Within r2SCAN, MgPd$_7$Te$_2$ in #139 is found to have a number of electrons in occupied 4d states per Pd atom of 9.4, an occupied Pd 4d band center relative to the Fermi level of -2.90 eV, a number of electrons in occupied 5s states per Te atom of 1.7, an occupied Te 5s band center relative to the Fermi level of -12.69 eV, a number of electrons in occupied 5p states per Te atom of 4.1 and an occupied Te 5p band center relative to the Fermi level of -4.77 eV.
Within r2SCAN, La2RuAgZn in P21/m is found to have an ε′(633 nm) of -1.7 and an imaginary part of the dielectric constant at a wavelength of 633 nm of 22.